Q: What does r2SCAN give for triclinic BiB5O9 in P1?
A: The net magnetic moment is 0.00 μB per atom.

Task: estimate the r2SCAN result for cubic SnTi7H2 in Fm-3m.
Answer: net magnetic moment 0.00 μB per atom

Q: What does r2SCAN give for BaCuInF7 in C2/c (remark: the magnetic order is undecided)?
A: The net magnetic moment is 0.00 μB per atom.

Q: What does r2SCAN give for monoclinic AuNaS4O14 in P21/c?
A: The net magnetic moment is 0.00 μB per atom.

Q: What does r2SCAN give for AgTaO3 in P-62m?
A: The net magnetic moment is 0.00 μB per atom.

Task: estimate the PBE result for LiNbO3-type ScFeO3.
Answer: net magnetic moment 0.00 μB per atom

Q: What does r2SCAN+rVV10 give for tetragonal Cu8Tl2S7 in I-4m2?
A: The net magnetic moment is 0.00 μB per atom.

Task: estimate the PBE result for double perovskite GdLiCs2Br6.
Answer: net magnetic moment 0.70 μB per atom

Q: What does PBE give for tetragonal perovskite CoBiO3?
A: The net magnetic moment is 0.00 μB per atom.

Task: estimate the r2SCAN+rVV10 result for monoclinic Pt3K2O8 in C2/m (remark: the magnetic order is undecided).
Answer: net magnetic moment 0.00 μB per atom

Q: What does r2SCAN give for trigonal KBe2BO3F2 in P321?
A: The net magnetic moment is 0.00 μB per atom.

Q: What does PBE give for cubic Ir7Mg4As6 in Im-3m?
A: The net magnetic moment is 0.00 μB per atom.

Q: What does r2SCAN give for tetragonal V2AlBO8 in I-4?
A: The net magnetic moment is 0.00 μB per atom.

Task: estimate the r2SCAN result for Pr2Mn2O3Se2 in I4/mmm (remark: 4f moments left out).
Answer: net magnetic moment 0.00 μB per atom

Q: What does r2SCAN give for cubic MnLiAs in F-43m?
A: The net magnetic moment is 0.00 μB per atom.

Q: What does HSE06 give for AuF2 in C2/m?
A: The net magnetic moment is 0.00 μB per atom.

Q: What does r2SCAN give for Zr5AlSn2 in I4/mcm (remark: the magnetic order is undecided)?
A: The net magnetic moment is 0.06 μB per atom.

Task: estimate the r2SCAN result for rhombohedral Cr2SrTl2O8 in R-3m.
Answer: net magnetic moment 0.00 μB per atom

Task: estimate the r2SCAN result for monoclinic V3LiO6 in Cm.
Answer: net magnetic moment 0.40 μB per atom

Q: What does r2SCAN+rVV10 give for orthorhombic CoCsO2 in P212121?
A: The net magnetic moment is 0.00 μB per atom.

Task: estimate the r2SCAN result for CaThF6 in P21/m.
Answer: net magnetic moment 0.00 μB per atom

Task: estimate the r2SCAN result for monoclinic NbNaK2O4 in P21/m.
Answer: net magnetic moment 0.00 μB per atom

Task: estimate the PBE result for K7Au6 in I4/mmm.
Answer: net magnetic moment 0.00 μB per atom

Q: What does r2SCAN+rVV10 give for Ag2CrO2 in P-3m1?
A: The net magnetic moment is 0.56 μB per atom.